Simulation summary

GeP3 (space group R-3m); PBEsol; resistivity of a square wire of width 8 nm at 300 K 28.6 μΩ-cm
PbF4 (space group R3m); r2SCAN; E_form -2.02 eV per atom [experimental value: PbF4 (I4/mmm): formation enthalpy = -225.1 kcal/mol, or -1.952 eV/atom (single crystal, 298 K)]
K3NbWO7 (space group Cmc2_1); DD-r2SCANH with spin-orbit coupling; smallest vertical gap relative to the band gap E_g, both from DD-r2SCANH 0.02 eV
K3Ba3AsP2 (space group Imm2); r2SCAN+rVV10; E_form -0.91 eV per atom